Computed values

Ba2ZnSi2O7 (C2/c); B3LYP; E_f: -3.00 eV atom⁻¹
gaspéite (NiCO3); PBE; E_f: -1.10 eV atom⁻¹ [observed: formation enthalpy -689.1 kJ/mol (single crystal, 298 K)]
cubic Sc2O3 (Ia-3); rVV10; E_f: -3.77 eV atom⁻¹ [observed: formation enthalpy -3.951 eV/atom (298 K)]
corundum-type Mg4Ta2O9; rev-vdW-DF2; E_f: -3.01 eV atom⁻¹
AlCl3 (C2/m); PBE0; E_f: -1.67 eV atom⁻¹ [observed: formation enthalpy -704.2 kJ/mol (298.15 K)]
YbIn3 (Pm-3m); revTPSS; E_f: -0.45 eV atom⁻¹
Ba2V2Te2O11 (P21/m); PBE; E_f: -2.18 eV atom⁻¹
BaSn2S5 (Pccn); HSE06+D3; E_f: -1.05 eV atom⁻¹